{"formula": "Sc2RuAgC", "sg": "P4/mmm", "case": "Fe substituting for Ru, 1 in 6", "xc": "GAM", "remark": "doubtful: it includes the strain energy of another functional's geometry", "substitution energy E_sub [eV]": 0.77}
{"formula": "cubic magnesium orthosilicate", "sg": "Fd-3m, No. 227", "case": "substitutional tin on the magnesium site (Sn_{Mg}), on 1 of 16 sublattice sites", "xc": "r²SCAN+rVV10", "substitution energy E_sub [eV]": 6.94}
{"formula": "tetragonal Cd1 Li1 P1 Se4", "sg": "I-4, No. 82", "case": "substitutional lead on the lithium site (Pb_{Li}), on 1 of 5 sublattice sites", "xc": "GGA-PBEsol", "substitution energy E_sub [eV]": 2.75}
{"formula": "CaLa2Zn3", "sg": "P4/mmm", "case": "Cd substituting for Zn (next to 4 Ca and 4 La), 1 in 12", "xc": "MACE-MPA-0 (machine-learned potential)", "substitution energy E_sub [eV]": -0.11}
{"formula": "monoclinic In1 N8 Sc1 Y6", "sg": "P2/m, No. 10", "case": "substitutional silicon on the nitrogen site (Si_{N}) (site 3 of 4), on 1 of 16 sublattice sites", "xc": "optB88-vdW", "remark": "doubtful: it includes the strain energy of another functional's geometry", "substitution energy E_sub [eV]": 5.54}
{"formula": "tetragonal As1 Sb1 Sr4", "sg": "P4/mmm, No. 123", "case": "substitutional barium on the strontium site (Ba_{Sr}), on 1 of 16 sublattice sites", "xc": "r²SCAN+D3(BJ)+SOC", "remark": "doubtful: it includes the strain energy of another functional's geometry", "substitution energy E_sub [eV]": 0.01}
{"formula": "orthorhombic Mo1 Nb1 S8 Sn2", "sg": "Pmm2, No. 25", "case": "substitutional titanium on the tin site (Ti_{Sn}) (site 2 of 2), on 1 of 4 sublattice sites", "xc": "r²SCAN+SOC", "remark": "doubtful: it includes the strain energy of another functional's geometry", "substitution energy E_sub [eV]": -3.48}
{"formula": "monoclinic C1 N1 Nb1 Ti1", "sg": "C2/m, No. 12", "case": "substitutional manganese on the titanium site (Mn_{Ti}) (next to 5 C and 1 N), on 1 of 12 sublattice sites", "xc": "SevenNet-l3i5 (machine-learned potential)", "substitution energy E_sub [eV]": 2.99}
{"formula": "Y8Sb3Te4", "sg": "C2/m", "case": "Se substituting for Te (site 3 of 3), 1 in 8", "xc": "PET-MAD-S 1.6 (machine-learned potential)", "substitution energy E_sub [eV]": -0.95}
{"formula": "NaC", "sg": "Immm", "case": "Li substituting for Na, 1 in 16", "xc": "MACE-MPA-0 (machine-learned potential)", "substitution energy E_sub [eV]": -0.28}
{"formula": "tetragonal Se2 Ti3", "sg": "I4/mmm, No. 139", "case": "substitutional chlorine on the selenium site (Cl_{Se}), on 1 of 10 sublattice sites", "xc": "r²SCAN+D3(BJ)", "substitution energy E_sub [eV]": 0.14}
{"formula": "orthorhombic pentatantalum trisilicide", "sg": "Fmmm, No. 69", "case": "substitutional palladium on the silicon site (Pd_{Si}) (9-fold site), on 1 of 12 sublattice sites", "xc": "GGA-PBEsol", "substitution energy E_sub [eV]": 1.57}
{"formula": "Y5Si3", "sg": "P63/mcm", "case": "Sb substituting for Si, 1 in 12", "xc": "GGA-PBEsol", "substitution energy E_sub [eV]": -0.74}
{"formula": "MgAl2O4", "sg": "I41/amd", "case": "Pd substituting for Mg, 1 in 4", "xc": "GGA-PBEsol", "substitution energy E_sub [eV]": 7.39}
{"formula": "rhombohedral Cs3 Sb1 Te3", "sg": "R3m, No. 160", "case": "substitutional zinc on the antimony site (Zn_{Sb}), on 1 of 4 sublattice sites", "xc": "r²SCAN+rVV10", "substitution energy E_sub [eV]": 0.57}
{"formula": "orthorhombic indium(III) sulfide", "sg": "Pbam, No. 55", "case": "substitutional bromine on the sulfur site (Br_{S}) (site 2 of 3), on 1 of 24 sublattice sites", "xc": "HSE06+D3(BJ)", "remark": "doubtful: it includes the strain energy of another functional's geometry", "substitution energy E_sub [eV]": 1.03}